KLi3P (P-3m1) by DFT (r2SCAN) => mass density 1.21 g/cc, energy above the convex hull of competing phases 107 meV per atom, atomisation energy per atom 2.33 eV/atom, DOS(E_F) 0.18 per eV per atom